Calculated properties

DFT-r2SCAN gives the (110) surface plane of lanthanum antimonide (LaSb) (P4/mmm) (d_slab = 14.6 Å) (remark: doubtful) a work function φ of 3.4 eV. DFT-r2SCAN gives hafnium germanate (HfGeO4) (C2/c) a cell parameter a of 6.852 Å, a lattice constant b of 10.47 Å and a unit cell dimension c of 4.845 Å.